Calculated properties

K₂CdH₄ in Pnma by r2SCAN -> shear modulus G 9 GPa, Young's modulus 23 GPa
CoRuP₂ in P2₁/m by r2SCAN -> shear modulus G 108 GPa, Young's modulus 276 GPa
V₈O₁₅ in C2/m by r2SCAN -> shear modulus G 63 GPa, Young's modulus 161 GPa
Y₄Rh₃Pt₉ in Pm3̄n by r2SCAN -> shear modulus G 80 GPa, Young's modulus 209 GPa
AsPSe₃ in P2₁/c by r2SCAN+D4 -> shear modulus G 11 GPa, Young's modulus 27 GPa
Ca₄HfC₉ in Im3̄m by r2SCAN -> shear modulus G 74 GPa, Young's modulus 187 GPa
Pr₂IrAg in P4/mmm by r2SCAN -> shear modulus G 20 GPa, Young's modulus 55 GPa
MgCdZn₂S₄ in I4̄ by r2SCAN -> shear modulus G 26 GPa, Young's modulus 69 GPa
K₂Li₄SrGe₈Si₁₆P₂₄ in P4/m by r2SCAN -> shear modulus G 21 GPa, Young's modulus 51 GPa
Ba₄Te₃ in Pm3̄m by r2SCAN+rVV10 -> shear modulus G 15 GPa, Young's modulus 39 GPa
TiVO4 in C2/m by r2SCAN+U -> shear modulus G 108 GPa, Young's modulus 272 GPa
K₂(NO₂)(NO₃) in Pmc2₁ by r2SCAN -> shear modulus G 6 GPa, Young's modulus 17 GPa